Calculated properties

Task: estimate the EAM (force field) result for tetragonal Au4Cu3 (space group I4/mmm) (remark: doubtful: it relaxed to a cell whose proportions differ from the given one's by over 8%; without LO-TO splitting).
Answer: highest optical phonon frequency at Γ 239 cm⁻¹

Task: estimate the PET-OMat-S (machine-learned potential) result for rhombohedral Co3Pd2Ni3 (space group R3m) (remark: without LO-TO splitting).
Answer: highest optical phonon frequency at Γ 278 cm⁻¹

Task: estimate the PET-OMat-S (machine-learned potential) result for rhombohedral Ca2BiS (space group R-3m) (remark: without LO-TO splitting).
Answer: highest optical phonon frequency at Γ 235 cm⁻¹

Q: What does PBEsol give for orthorhombic TaNb2Mo2Si10 (space group Fmmm) (remark: without LO-TO splitting)?
A: The highest optical phonon frequency at Γ is 385 cm⁻¹.

Task: estimate the EAM (force field) result for AgAl6 (space group R-3m) (remark: without LO-TO splitting).
Answer: highest optical phonon frequency at Γ 296 cm⁻¹

Task: estimate the MACE-MPA-0 (machine-learned potential) result for tetragonal MnFePtNi3 (space group P4mm) (remark: without LO-TO splitting).
Answer: highest optical phonon frequency at Γ 245 cm⁻¹

Task: estimate the PBEsol result for CaLaNiCu (space group Amm2) (remark: without LO-TO splitting).
Answer: highest optical phonon frequency at Γ 185 cm⁻¹

Q: What does PET-MAD-S 1.6 (machine-learned potential) give for monoclinic Mg3Au2Zn4 (space group C2/m) (remark: without LO-TO splitting)?
A: The highest optical phonon frequency at Γ is 273 cm⁻¹.

Q: What does PBEsol give for NaLi2CrO4 (space group I-42m) (remark: without LO-TO splitting)?
A: The highest optical phonon frequency at Γ is 810 cm⁻¹.

Q: What does PET-OMat-S (machine-learned potential) give for YFe6Si6 (space group P6/mmm) (remark: without LO-TO splitting)?
A: The highest optical phonon frequency at Γ is 513 cm⁻¹.

Task: estimate the PBEsol result for tetragonal K4H3F (space group I4/mmm) (remark: without LO-TO splitting).
Answer: highest optical phonon frequency at Γ 639 cm⁻¹

Q: What does MACE-MPA-0 (machine-learned potential) give for tetragonal AgIn4 (space group I4/mmm) (remark: without LO-TO splitting)?
A: The highest optical phonon frequency at Γ is 101 cm⁻¹.